compound, symmetry, system, method, remark, defect formation energy [eV]
Ni6 Si1 V1, P4/mmm, "neutral point defect Ni_Si, supercell size: 32 atoms, reference: pure elements", r2SCAN+rVV10, doubtful: it includes the strain energy of another functional's geometry, 1.6